First-principles data

compound, system, theory, remark, result
Ta((CH3)3CNH2)(NH2) adsorbed on N-terminated ε-TaN(10-11), -, optB88-vdW//rev-vdW-DF2, the same calculation in rev-vdW-DF2 missed its lab check, "formation energy referenced to solid Ta and gas-phase CH4, NH3 and H2 0.17 eV"
interstitial H near the interface of amorphous Al2O3 on β-Ga2O3(-201), "1.2 Å into the amorphous Al2O3 from interface 2, bonded to 1 O at charge +1, bonded to 1 Ga at charge -1, Fermi level at the VBM of β-Ga2O3, against H2 molecules", r2SCAN meta-GGA, one site in one model; not checked against measurements, formation energy of the +1 charge state -2.61 eV; formation energy of the 0 charge state 2.15 eV; formation energy of the -1 charge state 3.58 eV